According to a mean-field microkinetic model on RPBE//rev-vdW-DF2 (worse than guessing on published processes), RhAl-on-RhAl(110) thermal ALD (Al/Rh-terminated starting surface, RhF₆ pulse then Al(CH₃)₃ pulse) (doses: 10 Pa for 2 s then 100 Pa for 10 s, with 5 s purges) (remark: this model missed its lab check; saturation is unsure, as dense layers rebuild the surface; no growth of RhAl, with solid C favoured; that may be false, as this functional puts deposition too far uphill; not yet steady; a gap in growth may be false, as a full layer can jam in the model) has a net areal density of Al atoms added per cycle at 200 °C of 0.00 atoms/nm² and a net areal density of Rh atoms added per cycle at 200 °C of 0.050 atoms/nm².

According to a mean-field microkinetic model on rev-vdW-DF2 (worse than guessing on published processes), thermal ALD of Al3Ti on Al-terminated Al3Ti(110) from Ti(N(CH3)2)2Cl2, then AlH(CH3)2 (doses: 10 Pa for 2 s then 100 Pa for 10 s, with 5 s purges) (remark: this model missed its lab check; growth from the precursor alone may be false; the model has no sink for the precursor's carbon, so any that stays limits growth; saturation is unsure, as dense layers rebuild the surface; the cycles deposit an excess of the co-reactant's metal, with solid AlN favoured; the co-reactant alone keeps depositing its own metal; the precursor alone deposits more if its residues can form a compound) has a net areal density of Al atoms added per cycle at 400 °C of 1.8e+06 atoms/nm² and a net areal density of Ti atoms added per cycle at 400 °C of 0.00 atoms/nm².

At the a mean-field microkinetic model on rev-vdW-DF2 (worse than guessing on published processes) level, RuAl deposition on aluminum-terminated RuAl(100) by thermal ALD with alternating exposures to Ru(C5H7O2)3 (first) and Al(CH₃)₃ (doses: 10 Pa for 2 s then 100 Pa for 10 s, with 5 s purges, acac: acetylacetonate) (remark: this model missed its lab check; the model has no sink for the precursor's carbon, so any that stays limits growth; saturation is unsure, as dense layers rebuild the surface; no growth of RuAl, with solid Al2O3 favoured; that may be false, as this functional puts deposition too far uphill; not yet steady) shows a net areal density of Al atoms added per cycle at 300 °C of 0.043 atoms/nm² and a net areal density of Ru atoms added per cycle at 300 °C of 0.00 atoms/nm².

At the a mean-field microkinetic model on r2SCAN+rVV10//rev-vdW-DF2 (worse than guessing on published processes) level, thermal ALD of TiAl on Al-terminated γ-TiAl(110) from Ti(N(CH3)2)4, then AlH(CH3)2 (doses: 10 Pa for 2 s then 100 Pa for 10 s, with 5 s purges) (remark: this model missed its lab check; the model has no sink for the precursor's carbon, so any that stays limits growth; some by-products' volatility is assumed; saturation is unsure, as dense layers rebuild the surface; the slab's lower magnetic state isn't used; no growth of TiAl, with solid TiN favoured; that may be false, as this functional puts deposition too far uphill) shows a net areal density of Al atoms added per cycle at 100 °C of 0.00 atoms/nm² and a net areal density of Ti atoms added per cycle at 100 °C of 0.00 atoms/nm².

At the a mean-field microkinetic model on optB88-vdW//rev-vdW-DF2 (worse than guessing on published processes) level, thermal ALD of CuAl2 on Al-terminated θ-CuAl2(001) from Cu(P(CH3)3)Cp, then Al(CH3)2Cl, then H2 (doses: 10 Pa for 2 s then 100 Pa for 10 s then 100 Pa for 10 s, with 5 s purges) (remark: this model missed its lab check; the precursor already loosens a ligand as it lands; the model has no sink for the precursor's carbon, so any that stays limits growth; saturation is unsure, as dense layers rebuild the surface; no growth of CuAl2, with solid C favoured; that may be false, as this functional puts deposition too far uphill; not yet steady) shows a net areal density of Al atoms added per cycle at 200 °C of 0.00 atoms/nm² and a net areal density of Cu atoms added per cycle at 200 °C of 0.00 atoms/nm².

At the a mean-field microkinetic model on rev-vdW-DF2 (worse than guessing on published processes) level, CoAl thermal ALD on Al/Co-terminated CoAl(110) using CoH(PF₃)₄ followed by AlH₃(N(CH₃)₃) (doses: 10 Pa for 2 s then 100 Pa for 10 s, with 5 s purges) (remark: this model missed its lab check; growth from the precursor alone may be false; the cycles deposit an excess of the co-reactant's metal, with solid AlN favoured; the co-reactant alone keeps depositing its own metal) shows a net areal density of Al atoms added per cycle at 200 °C of 63000 atoms/nm², a net areal density of Co atoms added per cycle at 200 °C of 0.0084 atoms/nm², a net areal density of Al atoms added per cycle at 300 °C of 2e+06 atoms/nm² and a net areal density of Co atoms added per cycle at 300 °C of 0.029 atoms/nm².

At the a mean-field microkinetic model on rev-vdW-DF2 (worse than guessing on published processes) level, thermal ALD of Al3Sc on Al/Sc-terminated Al3Sc(111) from Sc(MeCp)3, then AlI3, then H2 (doses: 10 Pa for 2 s then 100 Pa for 10 s then 100 Pa for 10 s, with 5 s purges) (remark: this model missed its lab check; growth from the precursor alone may be false; the precursor already loosens a ligand as it lands; the model has no sink for the precursor's carbon, so any that stays limits growth; no growth of Al3Sc, with solid ScI3 favoured; that may be false, as this functional puts deposition too far uphill) shows a net areal density of Al atoms added per cycle at 100 °C of 0.00 atoms/nm² and a net areal density of Sc atoms added per cycle at 100 °C of 0.00 atoms/nm².

At the a mean-field microkinetic model on r2SCAN+rVV10//rev-vdW-DF2 (worse than guessing on published processes) level, thermal ALD of NiAl on Al/Ni-terminated NiAl(110) from Ni(tmeda)Cl2, then Al(CH3)2Cl, then H2 (doses: 10 Pa for 2 s then 100 Pa for 10 s then 100 Pa for 10 s, with 5 s purges, tmeda: tetramethylethylenediamine) (remark: this model missed its lab check; the model has no sink for the precursor's carbon, so any that stays limits growth; the precursor may be bound too weakly, as this method favours another spin; no growth of NiAl, with solid AlN favoured; that may be false, as this functional puts deposition too far uphill; not yet steady) shows a net areal density of Al atoms added per cycle at 200 °C of 0.00 atoms/nm², a net areal density of Ni atoms added per cycle at 200 °C of 0.00 atoms/nm², a net areal density of Al atoms added per cycle at 300 °C of 0.73 atoms/nm² and a net areal density of Ni atoms added per cycle at 300 °C of 0.039 atoms/nm².